Simulation summary

formula & system & method & remark & oxygen-17 quadrupolar coupling C_Q [MHz] & electric-field-gradient (EFG) asymmetry η \\
\hline
amorphous InGaZnO4 & O atom (bonded to 1 In, 1 Ga and 2 Zn; 3.35 Å from the defect) at interstitial H (charge -1; as H on metal; nearest metals Zn at 1.7 Å, Ga at 1.8 Å, Zn at 2.7 Å, Ga at 2.9 Å and Zn at 3.0 Å) & r²SCAN & such values missed their lab check; a learned potential made the glass; usually not the lowest form at this charge & 1.22 & 0.76 \\